{"compound": "AgInTe2", "space_group": "R3m, No. 160", "method": "DFT (PBE)", "remark": "doubtful", "mean magnitude of the group velocity on the Fermi surface [10⁵ m/s]": 3.269}
{"compound": "ZrN", "space_group": "P63/mmc, No. 194", "method": "DFT (PBEsol)", "remark": "doubtful", "mean magnitude of the group velocity on the Fermi surface [10⁵ m/s]": 4.800}
{"compound": "Sb", "space_group": "Pm-3m", "method": "DFT-LDA", "mean magnitude of the group velocity on the Fermi surface [10⁵ m/s]": 15.87}
{"compound": "LiO", "space_group": "P42/mmc", "method": "DFT (PBEsol)", "remark": "doubtful", "mean magnitude of the group velocity on the Fermi surface [10⁵ m/s]": 2.895}
{"compound": "MoAg", "space_group": "Pm-3m", "method": "PW91", "remark": "doubtful", "mean magnitude of the group velocity on the Fermi surface [10⁵ m/s]": 4.139}
{"compound": "TlHg3", "space_group": "Pm-3m", "method": "r2SCAN meta-GGA", "remark": "doubtful", "mean magnitude of the group velocity on the Fermi surface [10⁵ m/s]": 12.13}
{"compound": "NbVN2", "space_group": "P3m1, No. 156", "system": "-1% uniaxial strain parallel to [1-100]", "method": "DFT (PBE)", "mean magnitude of the group velocity on the Fermi surface [10⁵ m/s]": 2.607, "strain-induced change in total energy [meV/atom]": 0.419, "σ (uniaxial, tension positive) [GPa]": -1.058}
{"compound": "NiAgAl2", "space_group": "R-3m", "method": "DFT (PBE)", "mean magnitude of the group velocity on the Fermi surface [10⁵ m/s]": 7.471}